Calculated properties

r2SCAN gives CoNi$_4$BiSb$_4$ [#63] a mass density of 9.40 g/cm^3, a decomposition energy (negative if stable) of 52 meV per atom, a cohesive energy of 3.73 eV atom⁻¹ and an electronic DOS g(E$_F$) of 0.51 per eV per atom. r2SCAN predicts that Ta$_2$Os$_5$Ga$_2$ [#63] has a mass density of 18.04 g/cm^3, a decomposition energy (negative if stable) of 148 meV per atom, a cohesive energy of 7.11 eV atom⁻¹ and an electronic DOS g(E$_F$) of 0.26 per eV per atom. r2SCAN+rVV10 gives Cs$_2$GeTeSe$_2$ [#12] a mass density of 4.42 g/cm^3, a decomposition energy (negative if stable) of 13 meV per atom and a cohesive energy of 3.23 eV atom⁻¹. r2SCAN gives Hf4Zr2TlPbB10 [P3m1] a mass density of 10.55 g/cm^3, a decomposition energy (negative if stable) of 46 meV per atom, a cohesive energy of 6.64 eV atom⁻¹ and an electronic DOS g(E$_F$) of 0.19 per eV per atom.